* CaAg2In(10-10) slab [P6_3/mmc], film 8.2 angstroms in thickness: r2SCAN average nearest-neighbor distance ⟨d_NN⟩ 2.892 angstrom, vertical distance between the film's topmost and bottommost nuclei 6.576 angstrom, minimum nearest-neighbour distance 2.762 angstrom
* NiSnSb [Pmn2_1], Pd_Ni defect, 1 out of 8: HSE06 DOS near E_F (about ±0.4 eV) 0.251 states/eV per atom
* RuNiAl12 [Amm2], neutral V_Al defect (next to 9 Al, 1 Ni and 1 Ru), 28-atom supercell, referenced to the pure elements: r2SCAN (remark: doubtful: a label or description may not fit the structure that was computed) formation energy E_f -0.10 eV
* Ti6CuGa2 [P-62m], Mg_Ti defect (12-fold site), 1 out of 18: PBEsol substitution energy E_sub 0.40 eV
* Co3Ni [Pmmn]: HSE06 DOS near E_F (about ±0.2 eV) 0.387 states/eV per atom, spin polarization ratio near the Fermi energy -49.30 %, max. atomic spin moment m_s 2.075 μ_B
* Ba2IrNiO6 [Fm-3m], Co_Ni defect, 1 out of 4: r2SCAN (remark: doubtful: two programs disagree under PBEsol) total magnetic moment per cell 21 μ_B, max. atomic spin moment m_s 2.836 μ_B
* Ag2Cu3Al, thin film exposing the (001) face, film thickness ~13 Å, plane indexed on the ordered lattice, Co replacing the outermost Ag atoms: PBEsol vacuum work function 4.87 eV
* Co2Ni2GeSi3(110) slab [Fmm2], film 4.4 angstroms in thickness: PBEsol vacuum work function 4.96 eV
* MgTi3O6, (11-20) film, about 8 Å thick (on the ordered crystal's own axes), with Se for the outermost O: HISS theoretical bandgap 1.13 eV
* Cs2CoS2F [P-3m1], neutral Co_S defect, 24-site supercell: BLYP total magnetic moment per cell 5 μ_B, max. atomic spin moment m_s 1.194 μ_B
* Cr8Rh [I4/mmm], neutral N interstitial, 27-atom cell, Rh-rich: HSE06 (remark: doubtful: it includes the strain energy of another functional's geometry) formation energy E_f 0.13 eV
* Sr4SnO6 [R-3c], neutral Sr interstitial, 44-atom cell, from the pure elements: r2SCAN+rVV10 (remark: doubtful: it includes the strain energy of another functional's geometry) formation energy E_f 3.78 eV